First-principles data

Crystal, Space group, Theory, V/N [Å³ per atom]
Li6ZnSi3Te2Se8, No. 5, r2SCAN+rVV10, 24
Ca3Mg21Mn4O32 (calcium magnesium manganese oxide), No. 65, r2SCAN+U, 10
Sc3Hf2Si3 (scandium hafnium silicide), No. 193, r²SCAN, 19
intermetallic NiPd3Au2Al3, No. 107, r²SCAN, 14